Computed values

methylated amorphous SiO2 (a model of SiOCH), with 2.8 Si-CH3 and 1.4 OH per nm², reaction C5HF6O2* + H2 → Hhfac + H* at a full inhibitor layer of hexafluoroacetylacetone (enol) (bound by Hhfac + OH* → C5HO2F6* + H2O; 0.7 per nm²), 1.45 nm² cell | r2SCAN+rVV10 (remark: one patch of a glass that a learned potential made; the slab may have a lower form) | Bader charge of the reacting Si atom at the transition state 3.29 e